Within DFT-PBEsol, neutral Ga on the Al site in gallium aluminum oxide (Ga3AlO6) in Cm, monoclinic (supercell of 40 atoms) is found to have an average outward displacement of the defect's nearest neighbors of 0.059 Å and a largest displacement magnitude among host-lattice atoms of 0.078 Å. Within DFT-PBEsol, indium oxide (In2O3) in C2/m, monoclinic is found to have a shortest interatomic distance d_min of 2.063 Å.